Compound; Symmetry; Case; Functional; Maximum PM-phase persistent d-shell moment [Bohr magnetons]; max. instantaneous d moment [Bohr magnetons]
tetragonal Ir2MnHf3; P4/mmm, tetragonal; neutral Mn vacancy (V_Mn), 24 atoms per supercell; PBEsol+DMFT; 0.099; 1.764